Compound; Theory; Shortest Cu(adsorbate)–Cu(surface) bond length [Å]; Intramolecular Cu–C bond length of the adsorbed species [Å]; Intramolecular C–H bond length of the adsorbed species [Å]; Adsorbate C–C bond length [Å]
Cu(C2H4) on Cu(111); rev-vdW-DF2; 2.41; 2.08; 1.09; 1.38